Relaxed structures from a DFT study of these cases, among others:
- a bilayer of SnSSe (S-Sn-Se from the bottom) on SnSSe (Se-Sn-S from the bottom) in AcB CbA stacking; sites lettered from the bottom, anions in capitals
- a bilayer of SnSSe (S-Sn-Se from the bottom) on SnSSe (Se-Sn-S from the bottom) in AcB AcB stacking; sites lettered from the bottom, anions in capitals
- a bilayer of SnSSe (S-Sn-Se from the bottom) on SnSSe (Se-Sn-S from the bottom) midway between AcB CbA and AcB AcB stacking; sites lettered from the bottom, anions in capitals
- a bilayer of SnSSe (S-Sn-Se from the bottom) on SnSSe (Se-Sn-S from the bottom) in AcB BaC stacking; sites lettered from the bottom, anions in capitals
- a bilayer of SnSSe (S-Sn-Se from the bottom) on SnSSe (Se-Sn-S from the bottom) sliding from AcB CbA to AcB AcB stacking; sites lettered from the bottom, anions in capitals
- a bilayer of SnSSe (S-Sn-Se from the bottom) on SnSSe (Se-Sn-S from the bottom) with its upper layer shifted 1/6 of the cell's long diagonal from AcB BaC stacking; sites lettered from the bottom, anions in capitals
- a bilayer of SnSSe (S-Sn-Se from the bottom) on SnSSe (Se-Sn-S from the bottom) with its upper layer shifted 5/12 of the cell's long diagonal from AcB BaC stacking; sites lettered from the bottom, anions in capitals
- a bilayer of SnSSe (S-Sn-Se from the bottom) on SnSSe (Se-Sn-S from the bottom) with its upper layer shifted 7/12 of the cell's long diagonal from AcB BaC stacking; sites lettered from the bottom, anions in capitals

They can include metastable forms, forms that only their symmetry keeps from distorting, and reference structures, such as a clean host or a free molecule. Many lattices were held, and may come from another functional.

A free-standing sheet (2 S, 2 Se and 2 Sn atoms), relaxed in r2SCAN+rVV10:
6
Lattice="3.2357 -1.8681 0 3.2357 1.8681 0 0 0 24" pbc="T T F"
Se 4.314 0 7.061
Sn 2.157 0 8.661
S 0 0 10.109
S 0 0 13.891
Sn 4.314 0 15.339
Se 2.157 0 16.939

A free-standing sheet (2 S, 2 Se and 2 Sn atoms), relaxed in r2SCAN+rVV10 with the layers' lateral shift held:
6
Lattice="3.2357 -1.8681 0 3.2357 1.8681 0 0 0 24" pbc="T T F"
Se 4.319 0 7.207
Sn 2.16 0 8.807
S 6.464 0 10.255
S 1.086 0 13.745
Sn 5.39 0 15.193
Se 3.231 0 16.793

A free-standing sheet (2 S, 2 Se and 2 Sn atoms), relaxed in r2SCAN+rVV10:
6
Lattice="3.2357 -1.8681 0 3.2357 1.8681 0 0 0 24" pbc="T T F"
Se 4.314 0 7.411
Sn 2.157 0 9.01
S 0 0 10.455
S 2.157 0 13.545
Sn 0 0 14.99
Se 4.314 0 16.589

A free-standing sheet (2 S, 2 Se and 2 Sn atoms), relaxed in r2SCAN+rVV10 with the layers' lateral shift held:
6
Lattice="3.2357 -1.8681 0 3.2357 1.8681 0 0 0 24" pbc="T T F"
Se 4.315 0 7.377
Sn 2.157 0 8.976
S 6.47 0 10.422
S 2.697 0 13.578
Sn 0.539 0 15.024
Se 4.853 0 16.623

A free-standing sheet (2 S, 2 Se and 2 Sn atoms), relaxed in r2SCAN+rVV10 with the layers' lateral shift held:
6
Lattice="3.2357 -1.8681 0 3.2357 1.8681 0 0 0 24" pbc="T T F"
Se 4.318 0 7.367
Sn 2.159 0 8.967
S 6.465 0 10.414
S 3.242 0 13.586
Sn 1.076 0 15.033
Se 5.389 0 16.633

A free-standing sheet (2 S, 2 Se and 2 Sn atoms), relaxed in r2SCAN+rVV10 with the layers' lateral shift held:
6
Lattice="3.2357 -1.8681 0 3.2357 1.8681 0 0 0 24" pbc="T T F"
Se 4.321 0 7.418
Sn 2.16 0 9.017
S 6.462 0 10.465
S 3.785 0 13.535
Sn 1.615 0 14.983
Se 5.926 0 16.582

A free-standing sheet (2 S, 2 Se and 2 Sn atoms), relaxed in r2SCAN+rVV10:
6
Lattice="3.2357 -1.8681 0 3.2357 1.8681 0 0 0 24" pbc="T T F"
Se 4.314 0 7.465
Sn 2.157 0 9.065
S 0 0 10.512
S 4.314 0 13.488
Sn 2.157 0 14.935
Se 0 0 16.535

A free-standing sheet (2 S, 2 Se and 2 Sn atoms), relaxed in r2SCAN+rVV10 with the layers' lateral shift held:
6
Lattice="3.2357 -1.8681 0 3.2357 1.8681 0 0 0 24" pbc="T T F"
Se 4.307 0 7.22
Sn 2.154 0 8.819
S 0.01 0 10.267
S 5.382 0 13.733
Sn 3.239 0 15.181
Se 1.085 0 16.78

A free-standing sheet (2 S, 2 Se and 2 Sn atoms), relaxed in rev-vdW-DF2:
6
Lattice="3.2545 -1.879 0 3.2545 1.879 0 0 0 24" pbc="T T F"
Se 4.339 0 7.075
Sn 2.17 0 8.699
S 0 0 10.168
S 0 0 13.832
Sn 4.339 0 15.301
Se 2.17 0 16.925

A free-standing sheet (2 S, 2 Se and 2 Sn atoms), relaxed in rev-vdW-DF2 with the layers' lateral shift held:
6
Lattice="3.2545 -1.879 0 3.2545 1.879 0 0 0 24" pbc="T T F"
Se 4.344 0 7.207
Sn 2.173 0 8.831
S 6.502 0 10.3
S 1.092 0 13.7
Sn 5.421 0 15.169
Se 3.25 0 16.793

A free-standing sheet (2 S, 2 Se and 2 Sn atoms), relaxed in rev-vdW-DF2:
6
Lattice="3.2545 -1.879 0 3.2545 1.879 0 0 0 24" pbc="T T F"
Se 4.339 0 7.412
Sn 2.17 0 9.034
S 0 0 10.501
S 2.17 0 13.499
Sn 0 0 14.966
Se 4.339 0 16.588

A free-standing sheet (2 S, 2 Se and 2 Sn atoms), relaxed in rev-vdW-DF2 with the layers' lateral shift held:
6
Lattice="3.2545 -1.879 0 3.2545 1.879 0 0 0 24" pbc="T T F"
Se 4.342 0 7.386
Sn 2.17 0 9.009
S 6.506 0 10.476
S 2.715 0 13.524
Sn 0.542 0 14.991
Se 4.879 0 16.614

A free-standing sheet (2 S, 2 Se and 2 Sn atoms), relaxed in rev-vdW-DF2 with the layers' lateral shift held:
6
Lattice="3.2545 -1.879 0 3.2545 1.879 0 0 0 24" pbc="T T F"
Se 4.347 0 7.387
Sn 2.173 0 9.011
S 6.498 0 10.479
S 3.266 0 13.521
Sn 1.081 0 14.989
Se 5.417 0 16.613

A free-standing sheet (2 S, 2 Se and 2 Sn atoms), relaxed in rev-vdW-DF2 with the layers' lateral shift held:
6
Lattice="3.2545 -1.879 0 3.2545 1.879 0 0 0 24" pbc="T T F"
Se 4.349 0 7.454
Sn 2.175 0 9.077
S 6.494 0 10.547
S 3.812 0 13.453
Sn 1.622 0 14.923
Se 5.957 0 16.546

A free-standing sheet (2 S, 2 Se and 2 Sn atoms), relaxed in rev-vdW-DF2:
6
Lattice="3.2545 -1.879 0 3.2545 1.879 0 0 0 24" pbc="T T F"
Se 4.339 0 7.509
Sn 2.17 0 9.132
S 0 0 10.601
S 4.339 0 13.399
Sn 2.17 0 14.868
Se 0 0 16.491

A free-standing sheet (2 S, 2 Se and 2 Sn atoms), relaxed in rev-vdW-DF2 with the layers' lateral shift held:
6
Lattice="3.2545 -1.879 0 3.2545 1.879 0 0 0 24" pbc="T T F"
Se 4.33 0 7.235
Sn 2.164 0 8.859
S 0.015 0 10.329
S 5.41 0 13.671
Sn 3.26 0 15.141
Se 1.094 0 16.765

A free-standing sheet (2 S, 2 Se and 2 Sn atoms), relaxed in optB86b-vdW:
6
Lattice="3.2483 -1.8754 0 3.2483 1.8754 0 0 0 24" pbc="T T F"
Se 4.331 0 7.075
Sn 2.166 0 8.7
S 0 0 10.169
S 0 0 13.831
Sn 4.331 0 15.3
Se 2.166 0 16.925

A free-standing sheet (2 S, 2 Se and 2 Sn atoms), relaxed in optB86b-vdW with the layers' lateral shift held:
6
Lattice="3.2483 -1.8754 0 3.2483 1.8754 0 0 0 24" pbc="T T F"
Se 4.336 0 7.207
Sn 2.168 0 8.831
S 6.489 0 10.301
S 1.09 0 13.699
Sn 5.411 0 15.169
Se 3.244 0 16.793

A free-standing sheet (2 S, 2 Se and 2 Sn atoms), relaxed in optB86b-vdW:
6
Lattice="3.2483 -1.8754 0 3.2483 1.8754 0 0 0 24" pbc="T T F"
Se 4.331 0 7.404
Sn 2.166 0 9.027
S 0 0 10.495
S 2.166 0 13.505
Sn 0 0 14.973
Se 4.331 0 16.596

A free-standing sheet (2 S, 2 Se and 2 Sn atoms), relaxed in optB86b-vdW with the layers' lateral shift held:
6
Lattice="3.2483 -1.8754 0 3.2483 1.8754 0 0 0 24" pbc="T T F"
Se 4.334 0 7.378
Sn 2.166 0 9.002
S 6.494 0 10.47
S 2.71 0 13.53
Sn 0.541 0 14.998
Se 4.87 0 16.622

A free-standing sheet (2 S, 2 Se and 2 Sn atoms), relaxed in optB86b-vdW with the layers' lateral shift held:
6
Lattice="3.2483 -1.8754 0 3.2483 1.8754 0 0 0 24" pbc="T T F"
Se 4.338 0 7.379
Sn 2.168 0 9.003
S 6.487 0 10.472
S 3.258 0 13.528
Sn 1.08 0 14.997
Se 5.407 0 16.621

A free-standing sheet (2 S, 2 Se and 2 Sn atoms), relaxed in optB86b-vdW with the layers' lateral shift held:
6
Lattice="3.2483 -1.8754 0 3.2483 1.8754 0 0 0 24" pbc="T T F"
Se 4.34 0 7.445
Sn 2.17 0 9.069
S 6.483 0 10.538
S 3.804 0 13.462
Sn 1.619 0 14.931
Se 5.946 0 16.555

A free-standing sheet (2 S, 2 Se and 2 Sn atoms), relaxed in optB86b-vdW:
6
Lattice="3.2483 -1.8754 0 3.2483 1.8754 0 0 0 24" pbc="T T F"
Se 4.331 0 7.496
Sn 2.166 0 9.119
S 0 0 10.588
S 4.331 0 13.412
Sn 2.166 0 14.881
Se 0 0 16.504

A free-standing sheet (2 S, 2 Se and 2 Sn atoms), relaxed in optB86b-vdW with the layers' lateral shift held:
6
Lattice="3.2483 -1.8754 0 3.2483 1.8754 0 0 0 24" pbc="T T F"
Se 4.321 0 7.23
Sn 2.161 0 8.855
S 0.014 0 10.325
S 5.399 0 13.675
Sn 3.253 0 15.145
Se 1.092 0 16.77

A free-standing sheet (2 S, 2 Se and 2 Sn atoms), relaxed in LDA:
6
Lattice="3.2009 -1.848 0 3.2009 1.848 0 0 0 24" pbc="T T F"
Se 4.268 0 7.138
Sn 2.134 0 8.74
S 0 0 10.194
S 0 0 13.806
Sn 4.268 0 15.26
Se 2.134 0 16.862

A free-standing sheet (2 S, 2 Se and 2 Sn atoms), relaxed in LDA with the layers' lateral shift held:
6
Lattice="3.2009 -1.848 0 3.2009 1.848 0 0 0 24" pbc="T T F"
Se 4.27 0 7.283
Sn 2.136 0 8.885
S 6.397 0 10.338
S 1.072 0 13.662
Sn 5.333 0 15.115
Se 3.198 0 16.717

A free-standing sheet (2 S, 2 Se and 2 Sn atoms), relaxed in LDA:
6
Lattice="3.2009 -1.848 0 3.2009 1.848 0 0 0 24" pbc="T T F"
Se 4.268 0 7.513
Sn 2.134 0 9.114
S 0 0 10.566
S 2.134 0 13.434
Sn 0 0 14.886
Se 4.268 0 16.487

A free-standing sheet (2 S, 2 Se and 2 Sn atoms), relaxed in LDA with the layers' lateral shift held:
6
Lattice="3.2009 -1.848 0 3.2009 1.848 0 0 0 24" pbc="T T F"
Se 4.272 0 7.483
Sn 2.135 0 9.085
S 6.397 0 10.537
S 2.672 0 13.463
Sn 0.533 0 14.915
Se 4.797 0 16.517

A free-standing sheet (2 S, 2 Se and 2 Sn atoms), relaxed in LDA with the layers' lateral shift held:
6
Lattice="3.2009 -1.848 0 3.2009 1.848 0 0 0 24" pbc="T T F"
Se 4.277 0 7.493
Sn 2.138 0 9.095
S 6.389 0 10.549
S 3.214 0 13.451
Sn 1.063 0 14.905
Se 5.325 0 16.507

A free-standing sheet (2 S, 2 Se and 2 Sn atoms), relaxed in LDA with the layers' lateral shift held:
6
Lattice="3.2009 -1.848 0 3.2009 1.848 0 0 0 24" pbc="T T F"
Se 4.28 0 7.576
Sn 2.139 0 9.178
S 6.384 0 10.633
S 3.752 0 13.367
Sn 1.595 0 14.822
Se 5.856 0 16.424

A free-standing sheet (2 S, 2 Se and 2 Sn atoms), relaxed in LDA:
6
Lattice="3.2009 -1.848 0 3.2009 1.848 0 0 0 24" pbc="T T F"
Se 4.268 0 7.634
Sn 2.134 0 9.236
S 0 0 10.692
S 4.268 0 13.308
Sn 2.134 0 14.764
Se 0 0 16.366

A free-standing sheet (2 S, 2 Se and 2 Sn atoms), relaxed in LDA with the layers' lateral shift held:
6
Lattice="3.2009 -1.848 0 3.2009 1.848 0 0 0 24" pbc="T T F"
Se 4.261 0 7.31
Sn 2.13 0 8.913
S 0.011 0 10.367
S 5.323 0 13.633
Sn 3.205 0 15.087
Se 1.074 0 16.69

A free-standing sheet (2 S, 2 Se and 2 Sn atoms), relaxed in r2SCAN+rVV10 with the layers' lateral shift held:
6
Lattice="3.2357 -1.8681 0 3.2357 1.8681 0 0 0 24" pbc="T T F"
Se 4.317 -0.007 7.303
Sn 2.159 -0.004 8.902
S 3.231 -1.858 10.35
S 3.24 0.457 13.65
Sn 1.077 0.471 15.098
Se 5.39 0.474 16.697
